A (110) slab of B2 rhodium aluminide (4.2 Å thick film) was studied in optB86b-vdW, where its electron work function equals 4.96 eV.
V substituting for Mo in a sheet of MoSe2 (14.3% V) was studied in PBEsol (remark: doubtful: the moment doesn't fit the electron count, so bands are partly filled on this k-mesh), where its total spin magnetic moment of the cell equals 0.556 μB and its largest atomic spin magnetic moment equals 0.178 μB.
Within PET-OMAD-S (machine-learned potential), a neutral P-on-As antisite defect in trigonal InGa3P3As [No. 156] (32-atom supercell, referenced to the pure elements) is found to have a defect formation enthalpy ΔHf of -0.15 eV.
Within SevenNet-0 (machine-learned potential), a (001) slab of monoclinic GeSiO4 [No. 14] (9.4 Å thick film) is found to have a surface energy of 1.37 J/m².